[HISS] CoAl2 in I4/mmm: D(E) averaged from about 0.2 eV below to about 0.2 eV above EF = 0.276 states/eV per atom, average electron speed at the Fermi level = 5.427 10⁵ m/s